Calculated properties

(100)-oriented orthorhombic TaPt2Ni surface [Pmmn, #59], 11.0 Å film by SG4 → density of states within about 0.2 eV of the Fermi level 0.513 states/eV per atom
rhombohedral FeCo3Si4 [R3, #146], point defect As_{Si} (next to 6 Co, 1 Fe and 6 Si), 1 in 16 by r2SCAN → substitution energy 1.5 eV
Fe4Co3 [I4/mmm] by EAM (force field) → shear modulus (Hill average) 70.27 GPa, Young's modulus (Hill average) 187.1 GPa, elastic constant C11 221.9 GPa, elastic constant C12 166.2 GPa, elastic constant C13 166.3 GPa, elastic constant C33 223.4 GPa
(10-10)-oriented hexagonal GdCuCd surface [P-62m, #189], 19.2 Å film by HSE03 → density of states within about 0.2 eV of the Fermi level 0.657 states/eV per atom, spin polarisation near the Fermi level 28.32 %, largest spin moment on one atom 7.406 μB
monoclinic Nb8Fe2PdSb4 [C2, #5], point defect Hf_{Nb}, 1 in 16 by rev-vdW-DF2 → density of states within about 0.4 eV of the Fermi level 0.786 states/eV per atom
(001)-oriented monoclinic BeTlCl3 surface [C2/m, #12], 10.5 Å film by r2SCAN → surface energy 0.1 J/m2
Rh5NiAl4 [P4/mmm], neutral Rh vacancy (site 1 of 3), 40-atom cell by r2SCAN → mean outward shift of the defect site's first shell of neighbours -0.051 Å, largest shift of a host atom 0.051 Å
LaTe2S [Cmcm], sheet, 2 layers by optB88-vdW (remark: doubtful) → cleavage energy 0.6 J/m2
Ti2GaN [P63/mmc], Nb substituting for Ti, 1 in 16 by vdW-DF-cx → density of states within about 0.4 eV of the Fermi level 0.440 states/eV per atom
RbO3 [P21/c], (010) surface, 8.5 Å film by HSE06 → computed band gap 0.0 eV
rhombohedral BaCaPtAl [R3m, #160], point defect K_{Ba}, 1 in 7 by r2SCAN → substitution energy 0.6 eV
rhombohedral InGa7P8 [R3m, #160], point defect Te_{P} (site 3 of 8), 1 in 24 by PBEsol → substitution energy 1.4 eV
trigonal HfZr2Ru9C3 [P-3m1, #164] by SevenNet-l3i5 (machine-learned potential) → volume 14 Å³/atom
TmCo2B2C [I4/mmm], (100) surface, 3.5 Å film by r2SCAN (remark: doubtful) → surface energy 2.3 J/m2
ZrNi2Si2 [I4/mmm], Ag substituting for Ni, 1 in 10 by LDA → density of states within about 0.4 eV of the Fermi level 0.555 states/eV per atom
triclinic Nb5S2 [P-1, #2], neutral point defect S_{i}, 28-atom cell by PBEsol → density of states within about 0.4 eV of the Fermi level 0.689 states/eV per atom
cubic ScVF6 [Fm-3m, #225], neutral point defect Va_{V}, 32-atom cell, from the pure elements by r2SCAN (remark: doubtful: the run may have ended in a false, metastable or unconverged electronic or spin state) → formation energy 11.4 eV
monoclinic La2Pd6BSn [C2/m, #12], neutral point defect Kr_{i}, 30-atom cell, from the pure elements by HSE06 (remark: doubtful: it includes the strain energy of another functional's geometry) → formation energy 4.2 eV
monoclinic ScBi2S4Cl [C2/m, #12] by PET-OMat-S (machine-learned potential) → bulk modulus 30 GPa
hexagonal V5BGe3 [P63/mcm, #193], point defect Ga_{B}, 1 in 4 by r2SCAN → density of states within about 0.4 eV of the Fermi level 0.705 states/eV per atom
Sc3AlO6 [C2/m], Zr substituting for Sc (5-fold site), 1 in 12 by r2SCAN → substitution energy 1.8 eV
PtPdNi2SiGe3 [Pm] by LAK (remark: doubtful: it includes the strain energy of another functional's geometry) → energy of mixing from PtPdNi2Ge4 and PtPdNi2Si4 in the Pm structure 7.091 meV/atom
(001)-oriented tetragonal HfVGe surface [P4/nmm, #129], 14.4 Å film by r2SCAN+SOC → density of states within about 0.2 eV of the Fermi level 0.906 states/eV per atom
(110)-oriented tetragonal MgTaIr2 surface [P4/mmm, #123], 8.5 Å film by LDA (remark: doubtful: it includes the strain energy of another functional's geometry) → surface energy 2.7 J/m2